Simulation summary

An O atom (bonded to 1 In and 2 Zn; 3.43 Å from the defect) at an O vacancy (charge +2; the missing O was bonded to 1 In and 3 Zn; nearest metals In at 1.9 Å, Zn at 2.2 Å, Zn at 2.6 Å, Zn at 3.0 Å and Zn at 3.3 Å) in indium zinc oxide (amorphous, 1 In per 1 Zn) was studied in LAK on r²SCAN geometries (remark: such values missed their lab check; a learned potential made the glass; includes a lasting rearrangement of the glass), where its quadrupole coupling C_Q of ¹⁷O equals 3.61 MHz.
Within LAK on r²SCAN geometries, an O atom (bonded to 1 In and 2 Ga at 1.88 to 2.09 Å) in indium gallium oxide (amorphous, 1 In per 1 Ga) (defect-free, quenched sample 5) (remark: such values missed their lab check; a learned potential made the glass) is found to have a quadrupole coupling C_Q of ¹⁷O of 4.38 MHz.
An O atom (bonded to 3 Ga; 2.77 Å from the defect) at an O vacancy (charge +2; the missing O was bonded to 3 Ga; nearest metals Ga at 2.0 Å, Ga at 2.2 Å, Ga at 2.6 Å, Ga at 3.1 Å and Ga at 3.4 Å) in a-Ga2O3 was studied in LAK on r²SCAN geometries (remark: such values missed their lab check; a learned potential made the glass), where its quadrupole coupling C_Q of ¹⁷O equals 6.30 MHz.
An O atom (bonded to 3 In and 1 Ga; 3.07 Å from the defect) at an O vacancy holding two H (charge 0; as one H on metal and a hydroxyl; the missing O was bonded to 3 In; nearest metals In at 2.0 Å, In at 2.2 Å, In at 2.3 Å, Zn at 3.0 Å and In at 3.2 Å) in a-InGaZnO4 was studied in LAK on r²SCAN geometries (remark: such values missed their lab check; a learned potential made the glass; includes a lasting rearrangement of the glass), where its quadrupole coupling C_Q of ¹⁷O equals 2.73 MHz.
Within LAK on r²SCAN geometries, an O atom (bonded to 1 In and 2 Ga; 2.87 Å from the defect) at interstitial H (charge +1; as a hydroxyl; nearest metals Ga at 2.2 Å, Ga at 2.4 Å, Ga at 2.7 Å, Ga at 2.7 Å and Ga at 2.8 Å) in amorphous In-Ga oxide (In:Ga = 1:2) (remark: such values missed their lab check; a learned potential made the glass; includes a lasting rearrangement of the glass) is found to have a quadrupole coupling C_Q of ¹⁷O of 4.89 MHz.
An O atom (bonded to 2 Ga; to 2 Ga and 1 Zn without the defect; 2.53 Å from the defect) at an O vacancy with one H 2.0 Å away (charge -1; as H on metal; the missing O was bonded to 1 In and 2 Ga; the metals nearest to the vacant site are In at 1.5 Å, Ga at 2.0 Å, Ga at 2.6 Å, Zn at 3.3 Å and Ga at 3.4 Å) in amorphous indium gallium zinc oxide with an atomic ratio of In:Ga:Zn = 2:3:1 was studied in r2SCAN meta-GGA (remark: such values missed their lab check; a learned potential made the glass; it may ionize in a larger cell; metals trap two of the electrons, and in HSE06 such forms are almost never as stable as charge +1; the sign means little, as η is near 1), where its quadrupole coupling C_Q of ¹⁷O equals 4.38 MHz and its field-gradient asymmetry η equals 0.93.
An O atom (bonded to 1 In and 2 Ga at 1.88 to 2.15 Å) in amorphous In-Ga-Zn oxide (In:Ga:Zn = 3:1:1) (defect-free, quenched sample 6) was studied in r²SCAN with semicore states (remark: such values missed their lab check; a learned potential made the glass; the sign means little, as η is near 1), where its quadrupole coupling C_Q of ¹⁷O equals 4.74 MHz.
Within r2SCAN meta-GGA, an O atom (bonded to 2 In and 1 Zn; 2.96 Å from the defect) at an O vacancy (charge +2; the missing O was bonded to 3 In and 1 Zn; nearest metals Zn at 2.0 Å, In at 2.2 Å, In at 2.6 Å, Zn at 2.8 Å and In at 3.2 Å) in amorphous In-Ga-Zn oxide (In:Ga:Zn = 2:1:2) (remark: such values missed their lab check; a learned potential made the glass) is found to have a quadrupole coupling C_Q of ¹⁷O of 3.79 MHz and a field-gradient asymmetry η of 0.03.
An O atom (bonded to 4 In; 3.17 Å from the defect) at an O vacancy (charge 0; the missing O was bonded to 2 In and 2 Zn; nearest metals In at 1.7 Å, Zn at 1.7 Å, In at 2.4 Å, Zn at 2.7 Å and Zn at 3.1 Å) in amorphous indium gallium zinc oxide with an atomic ratio of In:Ga:Zn = 5:1:6 was studied in r2SCAN meta-GGA (remark: such values missed their lab check; a learned potential made the glass), where its quadrupole coupling C_Q of ¹⁷O equals -3.44 MHz and its field-gradient asymmetry η equals 0.65.
Within HSE06 on r²SCAN geometries, an O atom (bonded to 2 Ga and 1 Zn; 3.43 Å from the defect) at an O vacancy (charge +2; the missing O was bonded to 2 Ga and 1 Zn; nearest metals Ga at 1.8 Å, Zn at 2.3 Å, Ga at 2.4 Å, Ga at 3.1 Å and Ga at 3.1 Å) in gallium zinc oxide (amorphous, 2 Ga per 1 Zn) (remark: such values missed their lab check; a learned potential made the glass) is found to have a quadrupole coupling C_Q of ¹⁷O of 5.26 MHz.
An O atom (bonded to 4 In at 2.09 to 2.39 Å) in a-In2O3 (defect-free, quenched sample 5) was studied in r²SCAN with semicore states (remark: such values missed their lab check; a learned potential made the glass), where its quadrupole coupling C_Q of ¹⁷O equals 3.70 MHz.
An O atom (bonded to 1 Ga and 3 Zn; 2.63 Å from the defect) at an O vacancy holding one H (charge +1; as H on metal; the missing O was bonded to 1 Ga and 3 Zn; nearest metals Zn at 1.9 Å, Zn at 1.9 Å, Ga at 2.0 Å, Zn at 2.4 Å and Zn at 3.7 Å) in gallium zinc oxide (amorphous, 1 Ga per 1 Zn) was studied in r2SCAN meta-GGA (remark: such values missed their lab check; a learned potential made the glass), where its quadrupole coupling C_Q of ¹⁷O equals -1.60 MHz and its field-gradient asymmetry η equals 0.81.
An O atom (bonded to 4 In; 3.03 Å from the defect) at interstitial H (charge +1; as a hydroxyl; nearest metals In at 2.6 Å, In at 2.6 Å, In at 2.6 Å, In at 2.8 Å and In at 3.4 Å) in indium zinc oxide (amorphous, 5 In per 1 Zn) was studied in LAK on r²SCAN geometries (remark: such values missed their lab check; a learned potential made the glass; the sign means little, as η is near 1), where its quadrupole coupling C_Q of ¹⁷O equals 1.05 MHz.
Within LAK on r²SCAN geometries, an O atom (bonded to 1 In and 2 Ga at 1.83 to 2.16 Å) in amorphous In-Ga oxide (In:Ga = 1:5) (defect-free, quenched sample 8) (remark: such values missed their lab check; a learned potential made the glass) is found to have a quadrupole coupling C_Q of ¹⁷O of 5.45 MHz.
An O atom (bonded to 1 In and 2 Zn; 2.72 Å from the defect) at interstitial H (charge +1; as a hydroxyl; nearest metals Zn at 2.4 Å, Ga at 2.4 Å, Zn at 2.6 Å, In at 2.7 Å and Ga at 3.3 Å) in amorphous In-Ga-Zn oxide (In:Ga:Zn = 1:1:4) was studied in HSE06 on r²SCAN geometries (remark: such values missed their lab check; a learned potential made the glass; includes a lasting rearrangement of the glass), where its quadrupole coupling C_Q of ¹⁷O equals 4.00 MHz.
Within HSE06 on r²SCAN geometries, an O atom (bonded to 1 Ga and 3 Zn; 2.97 Å from the defect) at an O vacancy (charge +2; the missing O was bonded to 1 Ga and 2 Zn; nearest metals Zn at 1.8 Å, Ga at 1.9 Å, Zn at 2.2 Å, Ga at 3.1 Å and Zn at 3.4 Å) in amorphous Ga-Zn oxide (Ga:Zn = 1:2) (remark: such values missed their lab check; a learned potential made the glass; includes a lasting rearrangement of the glass) is found to have a quadrupole coupling C_Q of ¹⁷O of 2.69 MHz.